DFT results

Within DFT-r2SCAN, the (100) surface plane of CaBr$_{4}$ [P$\bar{1}$] is found to have a surface energy of 0.13 J/m2. The (10$\bar{1}$) surface plane of Sc$_{2}$HfN$_{3}$ [C2/m] was studied in DFT-r2SCAN, where its surface energy equals 1.53 J/m2. Within r²SCAN+rVV10, the (11$\bar{2}$1) surface plane of Rb$_{2}$Te$_{2}$ [P$\bar{6}$2m] is found to have a surface energy of 0.29 J/m2. The (100) surface plane of SrAlSiN$_{3}$ [Cc] was studied in DFT-r2SCAN (remark: may be polar), where its surface energy equals 1.88 J/m2.